Relaxed structures from a DFT study of Fe on Al's site in InAlP2 (P-4m2)

They can include metastable forms and reference structures, such as a clean host or a free molecule. Learned potentials proposed many of the starting structures, and made any amorphous part.

A periodic cell (Al11FeIn12P24, charge -2, atomic moments summing to 2.7 μB), relaxed in r2SCAN with forces of up to 0.13 eV/Å left:
48
Lattice="-4.0164 -8.0328 -5.6938 4.0164 -8.0328 5.6938 -8.0328 4.0164 5.6938" pbc="T T T"
Al -6.001 -6.029 -2.892
Al -2.005 -10.014 -2.799
Fe -2.007 -6.025 -2.845
P -2.012 -12.061 -1.565
P -2 -7.983 -1.619
P -2.01 -4.062 -1.622
P -6.013 -4.037 -1.567
P -6.019 -8.029 -1.549
In -0.025 -16.004 0.044
In -0.016 -12.097 0.038
In -4.012 -12.042 0.002
In -0.054 -8.062 -0.035
In -8.032 -8.012 -0.001
In -3.95 -8.044 -0.041
In -7.997 -3.956 0.033
In -3.957 -3.998 -0.043
In -0.066 -3.982 -0.032
P -4.025 -6.025 1.53
P -0.003 -6.023 1.516
P 0.042 -14.047 1.61
P -4.03 -10.035 1.568
P 0.005 -10.048 1.558
P -8.035 -6.01 1.556
P -8.079 -2.01 1.619
P -4.003 -2.008 1.566
P 0.021 -1.992 1.558
Al -2.001 -10.055 2.85
Al -2.007 -6.021 2.813
Al 1.99 -6.027 2.831
Al -6.046 -2 2.807
Al -1.986 -1.997 2.842
Al -6.028 -10.051 2.88
Al 1.997 -10.066 2.889
Al -6.021 -6.027 2.851
P -2.011 -8.021 4.117
P 1.998 -8.023 4.13
P -6.029 -4.008 4.136
P -2.012 -4.019 4.135
P -6.029 -12.058 4.177
P -6.019 -8.034 4.16
P -6.037 -0.002 4.15
In -3.997 -8.095 5.734
In -0.005 -8.041 5.691
In -4.027 -4.029 5.697
P -0.023 -6.023 7.244
P -4.011 -2.005 7.245
P -4.027 -6.035 7.251
Al -2.024 -6.022 8.557
